Calculated properties

We ran r²SCAN on Rh1 Ta1 V1 (Amm2) and found that its heat of formation is -0.38 eV atom⁻¹.
We ran r²SCAN on Ag1 Ca1 Ge2 Ni1 (I-4m2) and found that its heat of formation is -0.34 eV atom⁻¹.
We ran r2SCAN+U+rVV10 on Cl8 Na1 Sn2 V1 (P2/m) and found that its heat of formation is -1.37 eV atom⁻¹.
When CsOsHCl6 (P-1) is calculated with r2SCAN+rVV10, the heat of formation is -1.07 eV atom⁻¹.